clean ruthenium (0001) versus OH-terminated amorphous HfO$_{2}$ (6.7 OH/nm²), initial uptake of tetrakis(dimethylamido)hafnium after the inhibitor iodoethane (100 Pa; a layer with a one-molecule gap in each cell wherever it stays), at 10 Pa precursor / transition-state theory on r2SCAN+rVV10 (no better than guessing on published processes) (remark: this method missed its lab check on sticking probabilities; first steps on ideal surfaces, not a film's selectivity; one patch of a glass that a learned potential made; the limits are for a further step that takes 1 s or no time; this approach missed its lab check on selectivity; uptake on HfO2 may be too low; uptake on Ru(0001) may be too high) / lower limit of log10 of the uptake rate on Ru(0001) over that on HfO2 (350 °C) -3.8 / upper limit of log10 of the uptake rate on Ru(0001) over that on HfO2 (350 °C) -2.5